Simulation summary

Within r2SCAN, monoclinic YInN2 [C2/m] (ordered variant in C2/m) (remark: doubtful: it includes the strain energy of another functional's geometry) is found to have an E_f of -0.97 eV per atom.
orthorhombic Sc3InN4 [Pmmm] was studied in PBEsol, where its compression modulus equals 204 GPa.
GeSi3O8 [P-4] (+1% biaxial strain in the (001) plane) was studied in rigid-ion Morse (force field) (remark: doubtful), where its volume equals 18.0 Å3/atom.
Within PBEsol, rhombohedral MnFe2CoNi12 [R-3m] is found to have an E_f of -0.06 eV per atom.
trigonal Al3As2P [P3m1] was studied in GFN1-xTB (tight binding), where its elastic stiffness constant C44 equals 26.41 GPa, its νH equals 0.303, its theoretical Vickers hardness (Hv, empirical model) equals 4.689 GPa, its polycrystalline longitudinal elastic wave velocity vl equals 5.708 km s⁻¹, its isotropic aggregate VS equals 3.037 km s⁻¹ and its elastic Debye temperature θD equals 363.2 K.
α-gallium(III) nitride was studied in r2SCAN+D3(BJ)-ATM, where its lowest zone-centre optic mode frequency (negative when imaginary) equals 142.3 cm^-1, its orientationally averaged electronic relative permittivity εr,∞ equals 5.396 and its directionally averaged long-wavelength refractive index equals 2.323. Experiment gives GaN (P63mc) an electronic permittivity of 5.35 (hexagonal, 298 K) and a refractive index of 2.33 (hexagonal, at 1240 nm, at 1 eV).
Within SevenNet-l3i5 (machine-learned potential), tetragonal Ge4SSe3 [P4/mmm] is found to have an E_f of -0.20 eV per atom.
monoclinic Sn3GeSi2N8 [Pm] (-2% [001] uniaxial strain) was studied in SevenNet-0 (machine-learned potential), where its strain energy per atom equals 2.042 meV per atom and its uniaxial tensile stress (negative in compression) equals -2.304 GPa.
cubic Sr2TiMnO6 [Fm-3m] was studied in PBEsol (remark: not the ground state), where its largest local magnetic moment (spin contribution) equals 2.311 μB.
HfSi2N4 [Cc] was studied in r2SCAN (remark: doubtful), where its directionally averaged hole effective mass (harmonic mean) equals 2.435 m₀.
Within PBE, Mn3Fe9Co4 [Pmmm] (+0.75% uniaxial strain along [001]) is found to have a lattice constant a of 5.651 angstrom, a lattice parameter b of 5.654 angstrom, a c lattice constant of 5.722 angstrom, a theoretical density of 8.204 g/cm^3, a mean nearest-neighbour distance of 2.455 angstrom and a minimum distance from Co to its nearest neighbors of 2.457 angstrom.
Within PET-MAD-S 1.6+D3(BJ) (machine-learned potential), hexagonal Li2SrHfGe2 [P-62m] (-3.6% uniaxial deformation along [11-20], cell otherwise fixed) is found to have a strain energy per atom of 8.536 meV per atom and a uniaxial tensile stress (negative in compression) of -3.937 GPa.
Within PBE, orthorhombic Ru3NiCuAl3 [Amm2] is found to have a volume of 13.1 Å3/atom.
Within PBE, hexagonal Ti3CrMo2N6 [P-6] is found to have a computed energy band gap of 0.00 eV.
Within GFN1-xTB (tight binding), rhombohedral SnSi6C7 [R3m] (biaxially strained by +1% in the (0001) plane) is found to have a conduction-band effective mass of 0.73 m₀.
hexagonal WZrS4 [P-6m2] (biaxially strained by +3% in the (0001) plane) was studied in LDA, where its computed energy band gap equals 0.00 eV.